DFT results

orthorhombic ordered Zr0.5Ti0.5O2 (Pmn2_1), (100) facet, 5.9 Å film by DFT-PBE → ionization potential 7.50 eV
TlSe-type InTe, (101) facet, 11.1 Å film by DFT (LDA) → ionization potential 4.77 eV
alpha-GeTe, (11-20) facet, 6.2 Å film by DFT-PBEsol → ionization potential 4.78 eV
BaHCl (P4/nmm), (100) surface, 6.6 Å film by PBE+D3 → ionization potential 4.58 eV
ordered PbSe0.5S0.5, nanosheet by LAK (remark: doubtful) → ionization potential 6.93 eV
tetragonal ordered MgSn0.5Si0.5N2 (I-4), (100) facet, 9.4 Å film by PBE+D3 → ionization potential 4.96 eV
sinoite (Si2N2O), (010) facet, 5.5 Å film by DFT-PBE → ionization potential 6.36 eV
MgZn3O4 (Cm), (010) surface, 8.1 Å film by RPBE → ionization potential 5.41 eV